DD-r2SCANH gives CrO8RbS2 (space group P-3) (on the lattice of KCrS2O8) a computed E_gap of 7.31 eV.